Calculated properties

compound, symmetry, case, functional, enthalpy relative to the R3 phase [meV/atom]
AlO6Y3, R-3, pressure: 9 GPa, PET-MAD-S 1.6 (machine-learned potential), -64.43